According to LAK ΔSCF on r2SCAN geometries, an In atom (with a share of the trapped electrons; neighbours O at 2.13, 2.18, 2.22 and 2.23 Å; nearest metal Ga at 2.63 Å; 2.56 Å from the defect) at interstitial H (charge -1; as a hydroxyl; nearest metals Zn at 2.3 Å, Ga at 2.3 Å, In at 2.6 Å, Ga at 2.7 Å and Ga at 3.2 Å) in amorphous InGaZnO4 (remark: not checked against measurements; a learned potential made the glass; it may ionize in a larger cell; metals trap two of the electrons, and in HSE06 such forms are almost never as stable as charge +1; includes a lasting rearrangement of the glass; without the cell's charged background, about 0.2 eV higher per unit of positive charge) has an In 3d chemical shift in binding energy, referenced to the average of all In sites in the defect-free film of -0.50 eV.

At the HSE06 ΔSCF on r2SCAN geometries level, an In atom (neighbours O at 2.05, 2.06, 2.10, 2.26 and 2.27 Å; nearest metal Ga at 3.20 Å) in amorphous phase of In-Ga-Zn-O with 2:1:1 cation stoichiometry (quenched, defect-free, sample ID 1) (remark: not checked against measurements; a learned potential made the glass) shows an In 3d chemical shift in binding energy, referenced to the average of all In sites in the defect-free film of 0.15 eV.